First-principles data

trigonal WMoAl10 intermetallic (P312, #149), zinc replacing aluminum (Zn(Al)) (site 2 of 5), 1/30 substitution | PW91 (remark: doubtful: it includes the strain energy of another functional's geometry) | substitution energy: 0.57 eV
rhombohedral Si4Ge3C (R3m, #160), gallium replacing silicon (Ga(Si)) (site 2 of 2), +3% biaxial strain in the (111) plane, 1/16 doping | DFT (PBE) (remark: doubtful: it includes the strain energy of another functional's geometry) | substitution energy: 0.09 eV
Ge3N4 (I-43d), S substituting for N, 1 in 16 | DFT (PBE) (remark: doubtful: it includes the strain energy of another functional's geometry) | substitution energy: 2.39 eV
trigonal titanium tin selenide (TiSn2Se6) (P-3m1, #164), antimony replacing tin (Sb(Sn)), 1/8 substitution | DFT-LDA (remark: doubtful: it includes the strain energy of another functional's geometry) | substitution energy: 0.60 eV
TiMoAl6 (C2/m), Cd substituting for Al (next to 8 Al, 3 Mo and 1 Ti), 1 in 18 | DFT (PBEsol) | substitution energy: 0.89 eV
triclinic GeSi7 (P1, #1), phosphorus replacing silicon (P(Si)) (site 3 of 7), 1/28 substitution | LAK (remark: doubtful: it includes the strain energy of another functional's geometry) | substitution energy: 0.58 eV
cubic Laves phase CaPt2, zinc replacing platinum (Zn(Pt)), 1/16 substitution | r2SCAN meta-GGA | substitution energy: 0.38 eV
TiMoN2 (P-6m2), W substituting for Ti, 1 in 9 | DFT (PBEsol) | substitution energy: 3.08 eV
In4Sn3Pb (I-42m), Bi substituting for Pb, 1 in 4 | r²SCAN+rVV10 (remark: doubtful: it includes the strain energy of another functional's geometry) | substitution energy: -0.18 eV
rhombohedral GaAlNAs (R3m, #160), tin replacing aluminum (Sn(Al)), 1/7 substitution | DFT (PBEsol) | substitution energy: 0.66 eV
pyrite-type silicon diphosphide, carbon replacing phosphorus (C(P)), 1/16 substitution | DFT (PBEsol) | substitution energy: 1.96 eV
CsCl-type nickel monoaluminide, tin replacing aluminum (Sn(Al)), 1/16 substitution | DFT (PBEsol) | substitution energy: 1.41 eV
trigonal hafnium zirconium titanium selenide (HfZrTiSe6) (P3m1, #156), lutetium replacing zirconium (Lu(Zr)), 1/4 substitution | PBE+D3(BJ) (remark: doubtful) | substitution energy: -0.02 eV
tetragonal lithium gallium diselenide (P-4m2, #115), cadmium replacing lithium (Cd(Li)), 1/8 substitution | DFT (PBEsol) (remark: doubtful) | substitution energy: 1.96 eV
bcc wolfram, zinc at a substitutional site (Zn(W)), 1/32 substitution | rev-vdW-DF2 (remark: doubtful: it includes the strain energy of another functional's geometry) | substitution energy: 1.17 eV
hexagonal TaAsCl (P-6m2, #187), tellurium replacing chlorine (Te(Cl)), 1/8 substitution | PET-OMat-S (machine-learned potential) (remark: doubtful: it includes the strain energy of another functional's geometry) | substitution energy: 1.08 eV